Computed values

r2SCAN+rVV10 with HSE06 band edges gives a S<sub>Cl</sub> center in C<sub>11</sub>H<sub>16</sub>Cl<sub>3</sub>N<sub>5</sub>Pd (P-1, No. 2) (Wyckoff position 2i (0.05, 0.89, 0.79)) a ZPL energy for hole capture by the -1 charge state of 2.22 eV, a Franck–Condon relaxation energy on hole trapping by the -1 charge state of 0.30 eV, a mean phonon energy of the q → q + 1 hole-capture transition with q = -1 of 92 meV, a classical hole capture barrier from the configuration coordinate diagram (initial charge -1) of 3.05 eV, a vertical emission energy for radiative hole capture by the -1 state of 1.92 eV and a FWHM at room temperature of the luminescence from hole capture by a centre of charge -1 of 0.40 eV.